First-principles data

CsPdAgAs2 [P21/m, No. 11]
functional: DFT (r2SCAN)
shear elastic modulus: 5 GPa
tensile modulus: 13 GPa

PbFCl-type SrIF
functional: DFT (r2SCAN)
shear elastic modulus: 13 GPa
tensile modulus: 31 GPa

LiAlH4 [P3121, No. 152]
functional: DFT (r2SCAN)
shear elastic modulus: 3.7 GPa
tensile modulus: 10 GPa

LaWN3 [R3c, No. 161]
functional: DFT (r2SCAN)
shear elastic modulus: 57 GPa
tensile modulus: 155 GPa

Gd2Mg3Au5 [R-3m, No. 166]
functional: r2SCAN+rVV10
shear elastic modulus: 27.1 GPa
tensile modulus: 73.6 GPa

TmNi2B2 [C2/c, No. 15]
functional: DFT (PBE)
shear elastic modulus: 68.1 GPa
tensile modulus: 180 GPa

Rb2Mg(CO3)2 [R-3m, No. 166]
functional: r2SCAN+rVV10
shear elastic modulus: 25 GPa
tensile modulus: 66 GPa

LiHo(CN2)2 [C2/m]
functional: r2SCAN+rVV10
shear elastic modulus: 21.5 GPa
tensile modulus: 58 GPa